Computed values

According to DFT-HSE06, LiPrO2 in P21/c (remark: 4f levels left out) has a calculated minimum vertical gap between the valence and conduction bands of 5.28 eV.

According to DFT-HSE06, Ac2Zr2O7 in Imma has a calculated minimum vertical gap between the valence and conduction bands of 5.19 eV, a mass per unit volume of 7.52 g/cm3 and an energy relative to competing phases of 54 meV/atom.